Crystal & Symmetry & System & Theory & Result \\
\hline
Ba2RuSnO6 & Fm-3m & - & DFT (PBEsol) & density of states N(E) averaged over approximately E$_F$ ± 0.2 eV 0.449 states/eV per atom; spin polarization ratio near the Fermi energy -89.57 %; maximum local spin moment 1.400 Bohr magnetons \\
NiCoIr$_{10}$Mg$_4$B$_4$ & P4/m & ε$_{biax}$ = -3.6% in the (001) plane, all other strains zero & DFT (PBEsol) & magnetization M 0.09 μB/atom \\